First-principles data

* rhombohedral AgBrCl₆ (R3̄, no. 148): r²SCAN+rVV10 calculated density 3.40 g/cm3, energy above the convex hull of competing phases 218 meV/atom, cohesive energy E_c 1.67 eV atom⁻¹
* Li3Lu2Te4 (R-3m), wavelength: 633, thickness: 10: r²SCAN, for the best-conducting or the mean polarisation energy of the lowest-lying plasmon mode for the most conducting or the mean polarization 1.26 eV
* triclinic RbB₂F₇ (P1, no. 1): r²SCAN, of the electrons alone, at long wavelengths linear birefringence 0.012, refractive index (RI) 1.355
* tetragonal Pd₂Ag₅Cd (I4/mmm, no. 139): PBE calculated density 10.34 g/cm3, energy above the convex hull of competing phases 3 meV/atom, cohesive energy E_c 2.73 eV atom⁻¹, electronic density of states at the Fermi level N(E_F) 0.21 per eV per atom
* LiRhIn2 (Fm-3m): PBEsol intrinsic resistivity at 300 K 8.5 μΩ-cm
* cubic CsH (cesium hydride) (Pm3̄m, no. 221), carriers: holes: a thermal average over PBEsol's bands (fitted to HSE06's) hole conductivity effective mass (HSE06 bands) 0.529 m₀
* monoclinic BiGaSe₃ (C2/m, no. 12): HSE06 calculated E_g 1.06 eV
* double perovskite La₂MgSnO₆: r2SCAN B_0 148 GPa
* trigonal Be₄B₂C (P3̄m1, no. 164): r2SCAN net magnetization 0.00 μB per atom
* Ag2BeGeTe4 (I-4): r²SCAN+rVV10 calculated E_g 0.57 eV
* W3SiP2 (Amm2), wavelength: 633, thickness: 10: r2SCAN lowest plasma energy ħω_p over all polarisations 4.74 eV, optical reflectance for 633 nm light 45 %, plasmonic quality factor −ε_1/ε_2 at 633 nm 0.00, CIE L* 72, red–green coordinate a* -1, b* 6
* Mg6COF6 (Fm-3m): r2SCAN mean atomic volume 11.2 Å^3/atom
* monoclinic LuAs₂P₃ (P2₁/m, no. 11): r2SCAN formation enthalpy -0.55 eV atom⁻¹
* monoclinic Pb₂WO₅ (C2/c, no. 15): r2SCAN calculated density 9.61 g/cm3, energy above the convex hull of competing phases 41 meV/atom, cohesive energy E_c 5.31 eV atom⁻¹
* trigonal Li₄CdB₄ (P3̄m1, no. 164): r2SCAN formation enthalpy -0.20 eV atom⁻¹
* trigonal BaHg₂Bi₂ (P3̄m1, no. 164): r²SCAN+rVV10 mean atomic volume 34.3 Å^3/atom